rev-vdW-DF2 predicts that Ru(CO)5 adsorbed on Ru(0001) with a precoverage of 7.5 NH nm⁻² (surface cell area 1.59 nm²) (remark: a ligand is bound by another atom than usual; an adsorbed state may be short-lived; it may split as it lands; the layer has a lower arrangement that the search missed) has a shortest bond from adsorbate Ru to surface Ru of 2.64 Å, a shortest bond from adsorbate C to surface Ru of 2.03 Å, a Ru-O bond length within the adsorbate of 2.30 Å, a longest C-O bond length within the adsorbate of 1.24 Å and a longest Ru-C bond length within the adsorbate of 1.99 Å.